Computed values

| Crystal | Theory | Remark | Thermal conductivity at room temperature from Allen-Feldman theory [W/(m K)] | Heat diffusivity at room temperature [mm²/s] |
|---|---|---|---|---|
| a-La26Hf6.8Si4.9O62.3 | r2SCAN+rVV10 | a learned potential made the glass; this method failed its lab check; its conductivities tend to be low | 0.698 | 0.323 |
| a-Si19.5La10.6Ti3.5B1.8O64.6 | r2SCAN+rVV10 | a learned potential made the glass; this method failed its lab check; its conductivities tend to be low | 0.653 | 0.333 |
| amorphous germanium-tellurium-selenium (31 at.% Ge, 16 at.% Te and 53 at.% Se) | r2SCAN+rVV10 | a learned potential made the glass; this method failed its lab check; its conductivities tend to be low | 0.149 | 0.118 |
| a-Nb19.9La12.2O67.9 | r2SCAN+rVV10 | a learned potential made the glass; this method failed its lab check; its conductivities tend to be low | 0.702 | 0.320 |
| a-La11Nb9.6Zr9.6Bi4.1O65.8 | r2SCAN+rVV10 | a learned potential made the glass; this method failed its lab check; its conductivities tend to be low | 0.745 | 0.331 |
| amorphous germanium-antimony-tellurium (6 at.% Ge, 40 at.% Sb and 54 at.% Te) | r2SCAN+rVV10 | a learned potential made the glass; this method failed its lab check; its conductivities tend to be low | 0.152 | 0.132 |
| a-SiN0.064 (2.399 g/cm3) | r2SCAN+rVV10 | a learned potential made the glass; this method failed its lab check; its conductivities tend to be low | 0.780 | 0.449 |
| amorphous arsenic-antimony-phosphorus-sulfur (50 at.% As, 9 at.% Sb, 9 at.% P and 32 at.% S) | r2SCAN+rVV10 | a learned potential made the glass; this method failed its lab check; its conductivities tend to be low | 0.164 | 0.112 |
| amorphous indium-germanium-tellurium-sulfur (18 at.% In, 31 at.% Ge, 10 at.% Te and 41 at.% S) | r2SCAN+rVV10 | a learned potential made the glass; this method failed its lab check; its conductivities tend to be low | 0.225 | 0.147 |
| amorphous Ti45Ta38Ba17 oxide | r2SCAN+rVV10 | a learned potential made the glass; this method failed its lab check; its conductivities tend to be low | 0.702 | 0.312 |
| amorphous Si80Mg20 oxynitride with 16% N | r2SCAN+rVV10 | a learned potential made the glass; this method failed its lab check; its conductivities tend to be low | 1.02 | 0.521 |
| amorphous germanium-antimony-selenium (21 at.% Ge, 39 at.% Sb and 40 at.% Se) | r2SCAN+rVV10 | a learned potential made the glass; this method failed its lab check; its conductivities tend to be low | 0.161 | 0.118 |